Computed values

With DFT-r2SCAN, we obtain for substitutional Zn on the Cd site in zinc-blende CdTe (charge 0, atom: Te with 1 Zn at 2.68 Å and 3 Cd at 2.85 Å, 2.7 Å from the defect) a Te Bader charge q (ground state) of -0.60 e and a Bader charge difference Δq of Te (defective minus pristine crystal) of 0.01 e.